Computed values

- short-circuited Rh(001)/KNbO3(001)/Rh(001) capacitor with a tetragonal P4mm film, 17 cation planes thick, ending in NbO2, fcc Rh strained to fit the film, abrupt single-domain model, at the interface that the polarization points toward: r2SCAN+rVV10 (remark: not checked against measurements) number of contacts per unit area between film O and electrode Rh atoms 12.7 per nm², smallest interatomic separation between film-side O and electrode-side Rh 2.07 Å, average O(film)–Rh(electrode) contact distance 2.07 Å, number of contacts per unit area between film Nb and electrode Rh atoms 25.4 per nm², smallest interatomic separation between film-side Nb and electrode-side Rh 2.79 Å, average Nb(film)–Rh(electrode) contact distance 2.79 Å
- short-circuited capacitor of tetragonal P4mm PbTiO3(001) with Rh-terminated RhAl(001) electrodes, 17 cation planes thick, ending in TiO2, CsCl-type RhAl strained to fit the film, abrupt single-domain model, at the interface that the polarization points away from: r2SCAN+rVV10 (remark: not checked against measurements; the electrode is strained by up to 7.8%) number of contacts per unit area between film O and electrode Rh atoms 13.3 per nm², smallest interatomic separation between film-side O and electrode-side Rh 2.06 Å, average O(film)–Rh(electrode) contact distance 2.06 Å, number of contacts per unit area between film Ti and electrode Rh atoms 26.6 per nm², smallest interatomic separation between film-side Ti and electrode-side Rh 3.03 Å, average Ti(film)–Rh(electrode) contact distance 3.03 Å